amorphous GeSe, reaction Ge-Se + CH3OH → Ge-OCH3 + H-Se of one molecule with one Ge-Se bond, at one 2.42 Å bond picked as typical, with the attacked Ge bonded to 3 Se and 1 Ge, and the leaving Se to 2 Ge at an angle of 93° to the bond, before the molecule comes
functional: r2SCAN+rVV10
remark: a learned potential made the glass
net Bader charge of the germanium atom under attack: 0.64 e
leaving Se Bader charge: -0.57 e

GeO₂ glass, reaction Ge-O + NH3 → Ge-NH2 + H-O of one molecule with one Ge-O bond, in the reactant complex for cleavage of one typical Ge–O bond (length 1.77 Å, Ge–O–Ge angle 113°, Ge center bound to 4 O, departing O to 2 Ge)
functional: r2SCAN+rVV10
remark: a learned potential made the glass; other bonds change too
net Bader charge of the germanium atom under attack: 2.47 e
leaving O Bader charge: -1.23 e
q_Bader(N of the molecule): -1.24 e
q_Bader(transferred H): 0.49 e